| Formula | Space group | System | Theory | Remark | Isotropic ⁴⁵Sc hyperfine coupling a [MHz] | Axial ⁴⁵Sc hyperfine coupling b (A∥ = a + 2b) [MHz] |
|---|---|---|---|---|---|---|
| monoclinic HfO2 | P21/c | Sc on Hf's site next to interstitial Cu, charge -1, spin 1/2, about C1 symmetry, nucleus: Sc with 7 O at 2.11 to 2.31 Å and 1 Cu at 2.58 Å, part of the defect, 2.58 Å from the atom with the most spin | r2SCAN on HSE06 geometries | transition-metal guests' couplings missed their lab check; this charge is never the stable one | -2.41 | 0.52 |